## NiRuCl6 (R-3), u: 6.5, double counting: following, kelvin: 600
PBEsol+DMFT at 600 K with U = 6.5 eV results
smaller of the magnetic-ion shares of the valence and conduction band edge states in DMFT, taken as 0 when no gap exists or a wide band sets it: 60 %

## trigonal GaSbSe (P3m1, trigonal)
r2SCAN+D4 results
total magnetic moment per atom: 0.00 μB/atom

## VRuAs (P-62m)
DFT (PBEsol) results
G-modulus: 91 GPa
modulus of elasticity: 239 GPa

## NiAl2ZrN4 (C2/m)
DFT (r2SCAN) results
cell volume per atom: 10.7 A^3/atom

## orthorhombic BaInAlSi (Ibca, orthorhombic)
DFT (r2SCAN) results
ΔEf: -0.39 eV per atom

## Sc2SnSe5 (C2/m)
r2SCAN+rVV10 results
theoretical minimum direct band gap: 1.04 eV

## tetragonal BiPaO4(112) (I41/amd, tetragonal)
DFT (r2SCAN) results
ionisation energy: 6.19 eV

## In2S3 (Fddd)
r2SCAN+rVV10 results
total magnetic moment per atom: 0.00 μB/atom